When cleavage of hydrogen from surface-bound SiH2F2, with SiHF2 and H both staying adsorbed, on NbSi2(10-12) terminated by silicon is calculated with r2SCAN+rVV10//rev-vdW-DF2 (remark: not checked against measurements), the reaction energy (each species adsorbed separately) is -0.31 eV.

When F incorporated on the O sublattice adjacent to Si incorporated on the Zr sublattice in monoclinic ZrO2 (space group P2_1/c, no. 14) (charge -1, at a 4-fold site of O, C1 symmetry) is calculated with r²SCAN, the mean distance from Si to 3 O neighbours (for the defect's Si) is 1.762 Å, the mean distance from F to 2 Zr neighbours (for the defect's F) is 2.196 Å and the net spin moment is 0 μB.

When Ge_Cu at the (111) CTB in cubic Cu (space group Fm-3m, no. 225) is calculated with r²SCAN (remark: this method missed its lab check), the change in the fault energy per 1% of sites (estimated for a dilute random solution) is -4.7 mJ/m².

We ran HSE06 on r2SCAN+rVV10 geometries on Mg in place of Al paired with Hf in place of Al at the 180° domain wall on (11-20) in wurtzite AlN (the armchair inversion boundary, charge 0, defect at (0.333, 0.667, 0) and (-0.333, 0.333, -0.5) of the non-polar parent's cell, one defect per 107 Å² of wall) (remark: not checked against measurements) and found that its binding energy to the wall (positive if they attract) is 0.034 eV and its size of its energy difference between the two domains is 0.068 eV.

We ran r²SCAN on Si incorporated on the Ga sublattice adjacent to a Zn vacancy defect in monoclinic InGaZnO4 (space group P2/m, no. 10) (Ga and Zn ordered in rows, charge -1, C1 symmetry, local vibrational mode: the 2nd highest of 4, mainly a stretch of O-Si) (remark: its lab check passed, but had no case like this) and found that its isotope shift of the harmonic wavenumber (³⁰Si in place of ²⁸Si at the defect's Si) is -10.1 cm-1 and its isotope shift of the harmonic wavenumber (¹⁸O in place of ¹⁶O at an O 1.65 Å from the defect's Si) is -24.3 cm-1.

We ran HSE06 ΔSCF on r2SCAN+rVV10 geometries on a Hf atom (in C3H9HfO3; bonded to 3 O, and to 2 O of the surface) of the adsorbed product of the step O-H* + Hf(OMe)4 → O-Hf(OMe)3* + MeOH on low-cristobalite SiO2 (101) facet terminated by single silanols at 4.9/nm² (coverage 0.61 per nm²) (remark: its lab check passed, but had no case like this; its calibration, in a metal, may not carry over; the product may have lower forms; less sure for a transition metal in a compound) and found that its core-level Hf 4f7/2 binding energy (from the vacuum level of the adsorbate-free surface, calibrated to one measured line) is 22.27 eV.

When the aqueous cleavage of the Si-F bond of Si(OSiH3)2(OH)-F (a cluster model of fluorinated SiO2) by acid hydrolysis with H3O⁺ (3 further explicit waters, etchant at 1 mol/L, associative path) is calculated with ωB97M-V/C-PCM//B3LYP-D4 (remark: this method missed its lab check; the change with temperature is unreliable; probably too high, as the hydronium must stay beside the bond), the log10 of the Eyring rate per bond in s⁻¹ (80 °C, 1 mol/L of etchant) is -2.7 and the log10 of the Eyring rate per bond in s⁻¹ (160 °C, 1 mol/L of etchant) is -1.6.

We ran r2SCAN+rVV10 on hexagonal wurtzite GaN containing scandium on 16.7% of cation sites, arranged as whole columns along [0001] (stress-free, Ga40Sc8N48 cell) and found that its mean Bader charge of Ga is 1.66 e, its mean Bader charge of Sc is 1.90 e and its mean Bader charge of N is -1.70 e.